DFT results

1. tetragonal Hf5Te4(110) on top of rhombohedral In5Cl9(01-12): r2SCAN+rVV10 shortest interfacial contact distance 2.49 angstrom, interface dipole potential -0.90 eV
2. tetragonal Gd2BiO2(101) on top of hexagonal InN(10-10): r2SCAN+rVV10 shortest interfacial contact distance 2.21 angstrom, interface dipole potential -2.11 eV
3. orthorhombic HfTe5(021) on top of rhombohedral InF3(01-12): r2SCAN+rVV10 shortest interfacial contact distance 2.15 angstrom, interface dipole potential -0.85 eV
4. TaN(10-10) (P-6m2) on top of monoclinic Ga2O3(100): r2SCAN+rVV10 shortest interfacial contact distance 1.95 angstrom, interface dipole potential 0.68 eV